When Fe6MnTi5 [#71] is calculated with r2SCAN, the magnetic moment is 0.69 Bohr magnetons per atom.
When BaCr2La2O7 [#139] is calculated with r2SCAN+U, the magnetic moment is 0.00 Bohr magnetons per atom.
When AlMnO6Sr2 [#225] is calculated with r2SCAN+U, the magnetic moment is 0.40 Bohr magnetons per atom.
We ran r2SCAN on GaHf2Mn [#123] and found that its magnetic moment is 0.00 Bohr magnetons per atom.
When BaLaMgRuO6 [I-4] is calculated with r2SCAN, the magnetic moment is 0.00 Bohr magnetons per atom.
We ran r2SCAN+U+rVV10 on Br16Mn3Sn5 [#8] and found that its magnetic moment is 0.21 Bohr magnetons per atom.
When Tl3PbNi2F9 [P-3m1] is calculated with r2SCAN+U, the magnetic moment is 0.00 Bohr magnetons per atom.
When Fe2GePt [#123] is calculated with r2SCAN, the magnetic moment is 1.44 Bohr magnetons per atom.